Computed values

formula	case	functional	remark	equilibrium charge state over the entire bandgap of amorphous InGaZn4O7 [e]
interstitial Zn near the a-Al2O3/a-InGaZn4O7 interface	1.9 Å into the amorphous InGaZn4O7 from interface 1, bonded to 4 O at charge +2	HISS	one site in one model; shallow levels aren't counted; includes a wider rearrangement of the stack; the defect moves or rebonds away from this site	2